Simulation summary

Formula	Space group	System	Theory	Result
MgGeAl2In2Se8	Cm	-	DFT-r2SCAN	ΔEf -0.8 eV per atom
Ag2AsOF5	Imm2	-	SevenNet-0+D3(BJ) (machine-learned potential)	ΔEf -1.4 eV per atom
ordered BaIn2.5Al1.5	P-4m2	-1.5% biaxial strain in the (001) plane	DFT-r2SCAN	strain energy 3.562 meV atom⁻¹; mean biaxial stress (tension positive) -1.351 GPa
Al3CoPt2	P4/mmm	-	PBEsol+SOC	density of states within about 0.2 eV of the Fermi energy 0.516 states/eV per atom